Calculated properties

HSE06 predicts that a neutral Y-on-Lu antisite in YLuO3 (space group R3c) (30-atom cell) has an average outward relaxation of the first-neighbor shell around the defect of 0.026 Å and a largest displacement magnitude among host-lattice atoms of 0.037 Å. r2SCAN predicts that a (110)-oriented surface of FePt₂Zn (space group P4/mmm) (5.9 Å thick) has a mean density of states in a window of roughly ±0.2 eV centred on E_F of 0.614 states/eV per atom, an electron spin polarization in an energy window around E_F of -50.02 % and a highest spin moment of any atom of 3.511 μ_B. r2SCAN gives Rh5GaS8 (space group F222) a lattice parameter along the a axis of 9.781 Å, a b of 9.781 Å and a c-axis lattice parameter of 10.09 Å. rev-vdW-DF2 predicts that Bi₅Sb₃S₁₂ (space group Pm) has a mean atomic volume of 25 Å³ per atom. r2SCAN predicts that Co substituting for Mn (Co_Mn) in RbMnI₃ (space group P6₃/mmc) (1 of 6 replaced) has a total spin magnetic moment of the cell of 2 μ_B and a highest spin moment of any atom of 4.458 μ_B. r²SCAN+SOC predicts that Pt₄Sn (space group Imma) (remark: doubtful: it includes the strain energy of another functional's geometry) has a ΔE_f of -0.2 eV per atom. HSE06 gives a (101̄0)-oriented surface of ThNiAl (space group P6̄2m) (12.0 Å thick) a mean density of states in a window of roughly ±0.2 eV centred on E_F of 0.471 states/eV per atom. SevenNet-l3i5 (machine-learned potential) gives BaInAlTe4 (space group P4/nbm) a minimum optical phonon frequency ω_min at the Γ point (imaginary modes negative) of 24.34 cm-1. PBEsol gives Hf₄Si₃Ge (space group Pm3̄m) a mean atomic volume of 19 Å³ per atom. r²SCAN+D3(BJ) predicts that a (112̄0)-oriented surface of La₃ZnN (space group R3̄c) (10.6 Å thick) (remark: doubtful: it includes the strain energy of another functional's geometry) has a surface energy of 1.2 J/m^2. r²SCAN+SOC gives MgPd₉Zn₂ (space group P4/mmm) a mean density of states in a window of roughly ±0.4 eV centred on E_F of 0.812 states/eV per atom. PBEsol gives Sc₅PSe₄ (space group I4/m) a ΔE_f of -1.7 eV per atom.